Crystal	Case	Theory	Minimum stable charge q_min [e]
zincblende BP	H on the P site (H_P)	DD-RSH-CAM	-1